DFT results

S substituting for Co at the coincidence interface of CoAl(110) with Si-terminated 3C-SiC(111), one solute atom per 0.90 nm², matched at 8:11 surface cells, rotated by 12.4°, SiC strained by 3.1% and -3.3% by GGA-PBEsol (remark: not checked against measurements; an idealized interface, with no sites tried inside the SiC; the host has moments that may be an artifact; the interface was relaxed in a higher electronic state) => segregation energy at the most stable site, relative to a substitutional site in bulk CoAl (negative = favorable segregation) -2.41 eV